crystal; functional; remark; thermochemical threshold energy at 0 K [eV]
the gas-phase dissociative electron attachment e⁻ + HfClBr → HfCl⁻ + Br; ωB97M-V//ωB97X-D3(BJ); "not checked against measurements; spin-contaminated"; 4.16